Computed values

Crystal & Space group & Case & Theory & Remark & Result \\
\hline
Ag–Pb pair (neutral atoms, isolated) & - & lowest-energy state found, with respect to the isolated atoms & scalar-relativistic ωB97M-V & not checked against measurements & V(r = 0.9 Å) 515.5 eV; V(r = 1 Å) 328.5 eV; V(r = 1.1 Å) 214.0 eV \\
an adlayer of tmeda on Co(0001) & - & 1.33 nm² cell, tmeda: tetramethylethylenediamine & rev-vdW-DF2 & not checked against measurements & average binding energy per adsorbate at 0.8 per nm², with negative meaning bound -1.53 eV; average binding energy per adsorbate at 1.5 per nm², with negative meaning bound -1.32 eV; average binding energy per adsorbate at 2.3 per nm², with negative meaning bound -1.08 eV; average binding energy per adsorbate at 3.0 per nm², with negative meaning bound -0.92 eV \\
H-transfer step from adsorbed CH$_{3}$CH$_{2}$CH$_{2}$CH$_{3}$ to the Ru(10-15) surface, CH$_{3}$CH$_{2}$CH$_{2}$CH$_{3}$* → CH$_{3}$CH$_{2}$CH$_{2}$CH$_{2}$* + H* & - & - & harmonic transition-state theory on rev-vdW-DF2 & this method missed its lab check on barriers & log₁₀ of the forward rate constant k$_{f}$ (s⁻¹) at 200 °C 8.9; log₁₀ of the forward rate constant k$_{f}$ (s⁻¹) at 300 °C 9.4; log₁₀ of the forward rate constant k$_{f}$ (s⁻¹) at 400 °C 9.9; log10 of the reverse rate coefficient in s⁻¹ per surface site at 300 °C, for unit coverages of the reacting species 5.8; log10 of the reactive uptake coefficient per gas-surface collision at T = 300 °C -0.2 \\
bare Cu(111) & - & Si2Cl6 adsorbed, 0.88 nm² cell, gas at 10 Pa & transition-state theory on optB88-vdW//r2SCAN+rVV10 & not checked against measurements; a lower, reacted state exists & base-10 logarithm of the equilibrium fractional coverage of the intact adsorbate at 250 °C, without reactions -7.3 \\
gaseous Ta(O)Me3 & - & - & PBE0-D3(BJ) & - & dipole moment 3.15 D; HOMO eigenvalue -8.15 eV; computed HOMO/LUMO gap, ΔE$_{H}$-L 6.88 eV; zero-point energy (ZPE) 278.9 kJ mol⁻¹; standard entropy S° at 298 K 405 J/(mol K); strongest IR band position (harmonic) 1023 cm⁻¹ \\
NiSi & Pnma & substitutional W on the Ni site (WNi) & LAK + defect scattering theory & not checked against measurements & orientationally averaged specific residual resistivity (dilute limit) 23.5 μΩ cm per at.% \\
the reaction Ti(Cp)* + H* → Ti* + CpH* on Al-terminated γ-TiAl(110) & - & - & harmonic transition-state theory on r2SCAN+rVV10//rev-vdW-DF2 & the same calculation in rev-vdW-DF2 missed its lab check on barriers; the energy of spin polarization is rev-vdW-DF2's; only an estimate, as no saddle converged; the slab's lower magnetic state isn't used & log10 k$_{fwd}$ (s⁻¹ per site, unit coverages) at 200 °C -21.4; log10 k$_{fwd}$ (s⁻¹ per site, unit coverages) at 300 °C -15.3; log10 k$_{fwd}$ (s⁻¹ per site, unit coverages) at 400 °C -11.0; log10 of the reverse rate coefficient in s⁻¹ per surface site at 300 °C, for unit coverages of the reacting species 11.4 \\
gaseous ZnCl(OCH2CF3) & - & name: chloro(2,2,2-trifluoroethoxo)zinc & ωB97M-V without VV10//ωB97X-D3(BJ) & not checked against measurements & mean electronic polarisability at zero frequency 9.91 Å3 \\
gaseous InMe2(NSi2H6) & - & name: (disilylamido)dimethylindium & ωB97M-V//ωB97X-D3(BJ) & - & weight of N-centered 2p orbitals in the vertical-ionization hole orbital 68 %; weight of H-centered 1s orbitals in the vertical-ionization hole orbital 27 %; r$_{rms}$ (ionized orbital, vertical ionization) 1.8 angstrom \\
amorphous mixed oxide of indium, gallium and zinc in the atomic proportions 3:2:1 & - & O atom (neighbours Ga at 1.86 Å (which has 4 O), In at 2.12 Å (4 O), In at 2.44 Å (6 O), In at 2.49 Å (6 O); 2.95 Å from the defect) at an O vacancy (charge +1; the missing O was bonded to 3 In and 1 Ga; nearest metals Ga at 1.5 Å, In at 1.9 Å, In at 2.3 Å, In at 2.9 Å and Ga at 3.7 Å) & HSE06 on r2SCAN geometries & not checked against measurements; a learned potential made the glass; this form is never the stable one in HSE06 & isotropic hyperfine interaction constant of the ¹⁷O nucleus -35.0 MHz; principal value of A(¹⁷O) with the smallest magnitude -19.2 MHz; ¹⁷O HFC tensor principal value of intermediate magnitude -19.2 MHz; largest-magnitude principal component of the oxygen-17 hyperfine interaction -66.7 MHz \\
gaseous ZrCp(NMe2)2 & - & name: (cyclopentadienyl)bis(dimethylamido)zirconium & ωB97M-V//ωB97X-D3(BJ) & - & weight of Zr-centered 4d orbitals in the vertical-ionization hole orbital 75 %; weight of Zr-centered 5s orbitals in the vertical-ionization hole orbital 16 %; weight of C-centered 2p orbitals in the vertical-ionization hole orbital 5 %; r$_{rms}$ (ionized orbital, vertical ionization) 1.7 angstrom \\
hydroxylated m-ZrO$_{2}$(-111) surface (4.5 bridging OH/nm²) & - & reaction O-H* + Ru(chd)(CO)3 → O-Ru(CO)3(chd·H)* (Ru(chd)(CO)3 = tricarbonyl(1,3-cyclohexadiene)ruthenium), 1.33 nm² surface unit cell & r2SCAN+rVV10 & - & d(H–C) of the new bond in the product 1.09 angstrom; d(Ru–O) of the new bond in the product 2.06 angstrom \\
an isolated pair of neutral Si and Cr atoms & - & lowest electronic state found, spin-unrestricted & scalar-relativistic MP2 & less sure, as one determinant describes the pair poorly; unlike r2SCAN's & number of excess majority-spin electrons at a distance of 0.7 Å 2 \\
TiC & Fm-3m & random distribution of titanium vacancies, concentration 6% on the titanium sublattice, 2.9 per 100 sites overall, frozen ions, orientationally averaged & PBEsol + Kubo-Greenwood & not checked against measurements & electrical resistivity in the T → 0 limit 93.3 μΩ-cm; ratio of residual resistivity ρ$_{0}$ to defect content 32 μΩ cm per % of sites \\
polar orthorhombic HfO$_{2}$ (space group 29) with cation-site Lu at 6.25% and compensating O vacancies on 1.56% of the O sublattice & - & mechanically free, single Hf$_{30}$Lu$_{2}$O$_{63}$ SQS, monodomain, long axis as 1, polarization as 3, sign of P taken from the fluorite reference & LDA & not checked against measurements & elastic stiffness coefficient c44 (Voigt notation) 90 GPa; elastic stiffness coefficient c55 (Voigt notation) 91 GPa; elastic stiffness coefficient c66 (Voigt notation) 129 GPa \\
transition state of the gas-phase silylation SiH(N(CH3)2)3 + SiH4 → CH3N(CH3)Si(N(CH3)2)(SiH3)N(CH3)CH3 + H2 & - & singlet-state reaction & ωB97X-D3(BJ) & - & forming H-H bond distance 1.08 angstrom; Mayer bond order of the forming H-H bond 0.33 \\